Calculated properties

Within r2SCAN+rVV10, monoclinic BiSn2Te6Tl3 (space group C2/m, No. 12) is found to have a heat of formation of -0.30 eV per atom. Within DFT-r2SCAN, LiPr2RuO6 (space group P21/c) is found to have a volume per atom of 12.2 A^3/atom. Within r2SCAN+rVV10, triclinic C18H12N2O2 (space group P-1, No. 2) is found to have an O-site Vzz of -13.5 ×10²¹ V/m², an asymmetry parameter of the electric field gradient at O of 0.48, an absolute value of eQV_zz/h at the oxygen nucleus of 8.36 MHz, a highest O NQR frequency of 2.41 MHz, a N-site Vzz of -5.78 ×10²¹ V/m² and an asymmetry parameter of the electric field gradient at N of 0.51. Within r2SCAN+rVV10, BaNd2S4 (space group Pnma) is found to have a minimum Nd–S interatomic distance of 2.77 Å and a minimum Ba–S interatomic distance of 3.17 Å. orthorhombic PdSnY2 (space group Amm2, No. 38) was studied in DFT-r2SCAN, where its mean Bader charge on yttrium atoms equals 1.64 e, its mean Bader charge on palladium atoms equals -1.71 e and its mean Bader charge on tin atoms equals -1.57 e. Within r2SCAN+U shifted to the HSE06 gap, orthorhombic O7UY3 (space group Cmcm, No. 63) is found to have a direct absorption onset at α = 1 μm⁻¹ of 3.88 eV, a calculated blueshift of the absorption onset from the bandgap of 0.35 eV, a direct absorption onset at α = 10 μm⁻¹ of 5.41 eV, an α at 589 nm (direct transitions only) of 0.00 per μm and a limiting efficiency of a 0.5-micrometre-thick solar cell based on the direct absorption spectrum of 0.3 %. tetragonal SSiTh (space group I4/mmm, No. 139) was studied in DFT-r2SCAN, where its mean Bader basin volume V_Bader of Th equals 20.7 Å^3, its mean Bader basin volume V_Bader of Si equals 21.5 Å^3 and its mean Bader basin volume V_Bader of S equals 23.7 Å^3. Within DFT-r2SCAN, KCoCrSe3 (space group P21/m) is found to have a b-axis hole mass mh,b of 0.38 m_e and a hole effective mass along [101] of 1.4 m_e. Within r2SCAN+rVV10, LiPaCl6 (space group C2/m) is found to have a Li-site Vzz of 0.054 ×10²¹ V/m², an asymmetry parameter of the electric field gradient at Li of 0.12, an absolute value of eQV_zz/h at the lithium nucleus of 0.052 MHz, a highest Li NQR frequency of 0.026 MHz, a Pa-site Vzz of 11.6 ×10²¹ V/m² and an asymmetry parameter of the electric field gradient at Pa of 0.70. K2AcNpO6 (space group P21/c) was studied in r2SCAN + spin-orbit coupling, where its spin splitting of the valence band equals 0.00 meV, its spin-splitting parameter α of the valence band equals 0.00 eV Å, its magnitude of the conduction-band spin splitting equals 0.00 meV and its k-linear conduction-band spin-splitting coefficient equals 0.00 eV Å. Within r2SCAN+U, triclinic CrO12P3Ti (space group P1, No. 1) is found to have an effective mass of electrons of 6.10 m_e. monoclinic C7H12O10SZn (space group Cc, No. 9) was studied in r2SCAN+rVV10, where its effective mass of electrons equals 12.00 m_e.